Computed values

formula & system & method & result \\
\hline
gaseous NbF2Cl3⁺ & doublet, cation of: trichlorodifluoroniobium & ωB97X-D3(BJ) & center-to-ligand Nb-F separation 1.803 Å; minimum center–ligand bond length r(Nb–Cl) 2.178 Å; longest center-to-ligand Nb–Cl distance 2.381 Å; narrowest Cl–Nb–Cl angle 64 deg; largest chlorine–niobium–chlorine bond angle 107 deg; smallest angle between Nb–Cl and Nb–F bonds at the same Nb atom 88 deg \\
gaseous NbF2 & - & PBE0-D3(BJ) & Nb-L bond length (L bound through F) 1.872 Å; IAO atomic charge at the Nb center 1.01 e; net atomic charge of the central niobium atom by Bader partitioning 1.42 e \\